## clean anatase TiO<sub>2</sub>(101) surface, C atom (bonded to 2 O and C) of intact adsorbed acetic acid, at a coverage of 0.86/nm²
HSE06 ΔSCF on r2SCAN+rVV10 geometries results
remark: less sure, as electrons probably drifted into a level that the hole pulls down
core-level C 1s binding energy (from the vacuum level of the adsorbate-free surface, calibrated to one measured line): 295.26 eV

## clean monoclinic ZrO<sub>2</sub>(-111) surface, surface O atom (bonded to 2 Zr, and to Ti of the adsorbate; 0.1 Å above the adsorbate-free surface's top heavy atom) beside intact adsorbed Ti(NMe2)4, at a coverage of 0.75/nm²
PBEsol ΔSCF on r2SCAN+rVV10 geometries results
remark: its lab check passed, but had no case like this
core-level O 1s binding energy (from the vacuum level of the adsorbate-free surface, calibrated to one measured line): 534.69 eV
core-level O 1s binding-energy shift (relative to the substrate's own line): -0.65 eV

## gaseous CF2=C=CF2, name: tetrafluoroallene
binary-encounter-Bethe (BEB) theory on G0W0 levels//ωB97X-D3(BJ) results
remark: not checked against measurements
electron energy at the peak of the ionization cross section: 106 eV

## Si<sub>2</sub>CN<sub>4</sub> in Aea2, ruthenium interstitial (Ru<sub>i</sub>)
DFT-HSE06 results
remark: a lower state may be missing; the carriers may be the host's own; a charge may not be stable; this method missed its lab check
lowest stable charge: -4 e

## hydroxylated wurtzite ZnO(0001) with 5.6×10¹⁴ cm⁻² bridging OH groups, reaction O-ZnMe* + H2O → O-Zn(OH)* + CH4 (co-reactant's ligand exchange; following O-H* + ZnMe2 → O-ZnMe* + CH4; the grafted Zn is bonded to one O and one OH of the surface), lateral cell area of 1.08 nm²
r2SCAN+rVV10 results
remark: this method missed its lab check on barriers; a lower path may exist; the barrier may be largely the molecule's release from another site; the polar slab has an unscreened field
activation barrier (from the adsorbed state): 1.29 eV
transition-state energy (relative to the separated reactants): 0.07 eV
reverse barrier (from the adsorbed products): 1.18 eV

## Al diffusion along the symmetric tilt grain boundary of hcp Ru with boundary plane (10-12) and tilt axis [1-210]
RPBE results
remark: the same calculation in r2SCAN missed its lab check
migration barrier of the pair of substitutional Al and a vacancy on Ru sites (along [1-210]): 2.03 eV
migration barrier of the pair of substitutional Al and a vacancy on Ru sites (along [10-1-1]): 2.41 eV
migration barrier of the Al interstitial or interstitialcy (along [1-210]): 0.57 eV

## amorphous Ga-Zn oxide (Ga:Zn = 1:1), O atom (bonded to 2 Ga and 1 Zn; 3.82 Å from the defect) at interstitial H (charge +1; as a hydroxyl; nearest metals Zn at 2.3 Å, Zn at 2.4 Å, Zn at 2.4 Å, Zn at 2.6 Å and Ga at 3.6 Å)
DFT-r2SCAN results
remark: not checked against measurements; a learned potential made the glass; without the cell's charged background, about 0.2 eV higher per unit of positive charge; with the core hole its sign may differ
initial-state O 1s binding-energy shift (relative to its element's mean in the defect-free film): -0.46 eV
initial-state O 1s binding-energy shift (relative to the same atom without the defect): 0.01 eV

## the reaction Cu(CH3NC(CH3)NCH2)* → Cu* + CH3NC(CH3)NCH2* on Cu(111)
r2SCAN+rVV10//rev-vdW-DF2 results
remark: this method puts whole depositions too far uphill
reaction energy (each species adsorbed separately): 0.14 eV

## hexagonal La<sub>2</sub>O<sub>3</sub>, cobalt substituting for lanthanum (Co<sub>La</sub>), charge -2, spin 1, about C1 symmetry, nucleus: La with 7 O at 2.36 to 2.80 Å, 4.02 Å from the atom with the most spin, mean of 2 alike
DD-PBE0 on HSE06 geometries results
net spin on the atom (in its Voronoi cell): 0.002 electrons

## Ge dangling bond (backed by three Ge) with added OH near the HfO<sub>2</sub>/Ge(001) interface, at a depth of 0.6 Å in Ge, measured from interface 2 between its lower (001) face and HfO<sub>2</sub>
DFT-HSE06 results
remark: one site in one model; a metastable level; a lower structure may be missing; the passivant also bonds to other atoms; the passivant doesn't stay bonded at the defect; the defect moves or rebonds away from this site; this method missed its lab check
transition level above valence band of Ge (-1/-2): 0.47 eV

## 4H-SiC, magnesium substituting for silicon neighboring magnesium substituting for silicon (Mg<sub>Si</sub>–Mg<sub>Si</sub>), hexagonal and quasi-cubic Si sites, net spin 3 μB at charge -1 and 2 μB at charge -2, metastable configuration at charge -2
DD-r2SCAN results
remark: the spin is unsure; the pair isn't bound at some charges
transition level above valence band (-1/-2): 1.26 eV
transition level below conduction band (-1/-2): 2.25 eV

## wurtzite AlN in P6<sub>3</sub>mc, lithium substituting for aluminum neighboring sulfur substituting for nitrogen (Li<sub>Al</sub>–S<sub>N</sub>), charge 0, spin 1/2, about Cs symmetry, nucleus: Al with 4 N at 1.89 to 1.90 Å, 1.89 Å from the atom with the most spin
DD-PBE0 on HSE06 geometries results
remark: the isotropic part lacks core polarization
isotropic ²⁷Al hyperfine coupling a: -25.6 MHz
axial ²⁷Al hyperfine coupling b (A∥ = a + 2b): 0.69 MHz